DFT results

Li2 O3 Si1 in #20 by r2SCAN, under hydrostatic pressure => bulk modulus under hydrostatic pressure 87 GPa